DFT results

## CaGeO3 in R-3, #148, neutral Ca vacancy (V_{Ca}), 40-atom supercell
PBE0 results
calculated largest eigenvalue gap in the neighborhood of the Fermi level: 4.402 eV
calculated HOMO-LUMO gap: 0.843 eV
cell spin magnetic moment: 2 μ_B
max. atomic spin moment m_s: 0.445 μ_B